DFT results

tetragonal RhSc2Mg (space group P4mm), at 6 GPa by LDA (VWN) -> magnetization M 0.00 μB per atom
Rh5Cu (space group P4/mmm), at 4 GPa by PET-OMat-S (machine-learned potential) (remark: without LO-TO splitting) -> highest optical phonon frequency at Γ 249 1/cm